When substitutional vanadium in c-Si (charge -1, spin 1, about Td symmetry, nucleus: Si with 3 Si at 2.34 Å and 1 V at 2.45 Å, 2.45 Å from the atom with the most spin, mean of 4 alike) is calculated with PBEsol on HSE06 geometries, the net unpaired spin inside the atomic Voronoi polyhedron is -0.004 electrons.